DFT results

HSE06@PBE gives a nanosheet of PbSe an electron affinity (EA) of 3.01 eV. HSE03 predicts that a sheet of MgMnBr4 has an electron affinity (EA) of 2.99 eV. DFT-PBE predicts that a nanosheet of CaH<sub>4</sub>HgO<sub>4</sub> has an electron affinity (EA) of 2.52 eV. DFT-PBEsol predicts that a nanosheet of InSe has an electron affinity (EA) of 4.36 eV. HSEsol predicts that a nanosheet of CoBrCl (remark: doubtful: the run may have ended in a false, metastable or unconverged electronic or spin state) has an electron affinity (EA) of 4.55 eV. DFT-PBE predicts that a sheet of Sb2Te3 (-0.5% biaxial strain in its plane) has an electron affinity (EA) of 4.26 eV. PBE+D3(BJ) gives a nanosheet of SnBiSbS<sub>4</sub> (remark: doubtful) an electron affinity (EA) of 5.10 eV. DFT-r2SCAN gives a nanosheet of GeSe (+2% uniaxial strain in its plane, at right angles to a shortest lattice vector) an electron affinity (EA) of 3.30 eV. DFT-PBE predicts that a sheet of BiInSe2Te (remark: doubtful) has an electron affinity (EA) of 5.04 eV. PBE+D3(BJ) gives a sheet of GaTe (on the lattice of GaSe) an electron affinity (EA) of 3.63 eV. PBE0@PBE predicts that a sheet of WMoSe4 has an electron affinity (EA) of 3.13 eV. DFT-PBEsol predicts that a sheet of NbSeI2 (remark: doubtful) has an electron affinity (EA) of 4.59 eV. PW91 gives a nanosheet of GeSb<sub>2</sub>SeTe<sub>3</sub> (-2.4% biaxial strain in its plane) (remark: doubtful) an electron affinity (EA) of 4.20 eV. DFT-PBE gives a nanosheet of Ge<sub>2</sub>PBr an electron affinity (EA) of 4.34 eV. DFT (LDA) predicts that a sheet of PdSeO3 has an electron affinity (EA) of 4.41 eV. revPBE gives a sheet of W3S4Se2 (remark: doubtful) an electron affinity (EA) of 3.37 eV.